DFT results

Formula  Symmetry  Functional  Result
monoclinic Cu$_2$GeS$_3$  -  LDA  atomic volume 17.4 Å^3/atom
TaFe2  P63/mmc  HSE06+D3  spin contribution to the Ta magnetic moment 0.50 Bohr magnetons; spin contribution to the Fe magnetic moment 2.98 Bohr magnetons